Crystal, Symmetry, Case, Functional, Atomic volume [Å³/atom]
SnZr2Ca3O9, "P4/mmm, No. 123", at 3 GPa, r²SCAN, 13
Li2CuTeS3I, Cm, +1% biaxial strain in the (010) plane, PET-OMat-S (machine-learned potential), 24